Pt3Ni3P2 in P-4m2, tetragonal; LDA; density of electronic states g(E) within roughly 0.2 eV on either side of the Fermi level: 0.858 states/eV per atom
ordered Sn0.5Ge0.25Si0.25 in R3m, rhombohedral; rSCAN; density of electronic states g(E) within roughly 0.2 eV on either side of the Fermi level: 0.151 states/eV per atom; mean Fermi velocity ⟨vF⟩: 4.945 10⁵ m/s
MoTaTe4 in P-6m2, hexagonal, +2% (0001) biaxial strain; LDA+SOC; density of electronic states g(E) within roughly 0.2 eV on either side of the Fermi level: 0.478 states/eV per atom
Cu3PdN in Pm-3m, cubic, +3% (110) biaxial strain; PBEsol; density of electronic states g(E) within roughly 0.2 eV on either side of the Fermi level: 0.122 states/eV per atom; energy relative to the unstrained structure: 16.72 meV/atom; direction-averaged in-plane stress σip (positive for tension): 7.934 GPa
In2O in Pn-3m, cubic; revTPSS; density of electronic states g(E) within roughly 0.2 eV on either side of the Fermi level: 0.511 states/eV per atom
CdSe in P63/mmc, hexagonal; PBE (remark: doubtful); density of electronic states g(E) within roughly 0.2 eV on either side of the Fermi level: 0.020 states/eV per atom
W4Mo3 in Fmmm, orthorhombic, -0.5% (001) biaxial strain; PBEsol; density of electronic states g(E) within roughly 0.2 eV on either side of the Fermi level: 0.537 states/eV per atom; energy relative to the unstrained structure: 1.436 meV/atom; direction-averaged in-plane stress σip (positive for tension): -2.698 GPa
beta-brass (CuZn) in Pm-3m, cubic, (110) biaxial strain, ε∥ = -3.6%, ε⊥ = 0; WC; density of electronic states g(E) within roughly 0.2 eV on either side of the Fermi level: 0.235 states/eV per atom; mean Fermi velocity ⟨vF⟩: 13.14 10⁵ m/s
As2S2Te in I41md, tetragonal, at the lattice parameters of Ga2S2Te; vdW-DF2; density of electronic states g(E) within roughly 0.2 eV on either side of the Fermi level: 0.373 states/eV per atom
IrCoAgAl in F-43m, cubic; WC; density of electronic states g(E) within roughly 0.2 eV on either side of the Fermi level: 1.050 states/eV per atom; mean Fermi velocity ⟨vF⟩: 2.679 10⁵ m/s; spin polarization ratio near the Fermi energy: -70.99 %; maximum atom-resolved spin moment: 1.210 μ_B
HfWTaC3 in P3m1, trigonal; MS2; density of electronic states g(E) within roughly 0.2 eV on either side of the Fermi level: 0.333 states/eV per atom
NiAuPd2In2 in P3m1; PBEsol; density of electronic states g(E) within roughly 0.2 eV on either side of the Fermi level: 0.439 states/eV per atom
fluorite-type ScH2 in Fm-3m, cubic, (001) biaxial strain, ε∥ = +3%, ε⊥ = 0; LDA; density of electronic states g(E) within roughly 0.2 eV on either side of the Fermi level: 0.263 states/eV per atom; mean Fermi velocity ⟨vF⟩: 5.165 10⁵ m/s
Au4SnSb in R3, rhombohedral, under 4 GPa; r2SCAN; density of electronic states g(E) within roughly 0.2 eV on either side of the Fermi level: 0.351 states/eV per atom
TiWRu2 in P4/mmm, tetragonal; LAK; density of electronic states g(E) within roughly 0.2 eV on either side of the Fermi level: 0.599 states/eV per atom; mean Fermi velocity ⟨vF⟩: 5.036 10⁵ m/s
MnFePtAl in F-43m, cubic; revPBE; density of electronic states g(E) within roughly 0.2 eV on either side of the Fermi level: 0.571 states/eV per atom; mean Fermi velocity ⟨vF⟩: 1.544 10⁵ m/s; spin polarization ratio near the Fermi energy: 86.03 %; maximum atom-resolved spin moment: 2.928 μ_B
cubic CaRuO3 in Pm-3m, cubic, under 2.5 GPa; PBE; density of electronic states g(E) within roughly 0.2 eV on either side of the Fermi level: 0.473 states/eV per atom; spin polarization ratio near the Fermi energy: 1.43 %; maximum atom-resolved spin moment: 1.177 μ_B
IrPd2NiGe4 in Pm, monoclinic; PBEsol; density of electronic states g(E) within roughly 0.2 eV on either side of the Fermi level: 0.281 states/eV per atom
ordered Hf0.5Ti0.5Si2 in F222, orthorhombic; LDA; density of electronic states g(E) within roughly 0.2 eV on either side of the Fermi level: 0.353 states/eV per atom
Os in P63/mmc, hexagonal; r2SCAN; density of electronic states g(E) within roughly 0.2 eV on either side of the Fermi level: 0.565 states/eV per atom; mean Fermi velocity ⟨vF⟩: 8.266 10⁵ m/s
GdCuInO4 in I4mm, tetragonal, under 2 GPa; PBEsol (remark: doubtful); density of electronic states g(E) within roughly 0.2 eV on either side of the Fermi level: 0.106 states/eV per atom; spin polarization ratio near the Fermi energy: 5.17 %
B2 TiOs in Pm-3m; PBE; density of electronic states g(E) within roughly 0.2 eV on either side of the Fermi level: 0.192 states/eV per atom; mean Fermi velocity ⟨vF⟩: 7.416 10⁵ m/s; isotropically averaged Drude plasma energy: 4.383 eV; bulk resistivity × MFP, directional mean: 19.72 10⁻¹⁶ Ω m²
AlZrCN in P4/mmm, tetragonal, -1.5% (001) biaxial strain; PBE; density of electronic states g(E) within roughly 0.2 eV on either side of the Fermi level: 0.245 states/eV per atom; energy relative to the unstrained structure: 8.251 meV/atom; direction-averaged in-plane stress σip (positive for tension): -8.001 GPa
Sr2CuO2Br2 in I4/mmm, tetragonal; PBE+D3(BJ); density of electronic states g(E) within roughly 0.2 eV on either side of the Fermi level: 0.131 states/eV per atom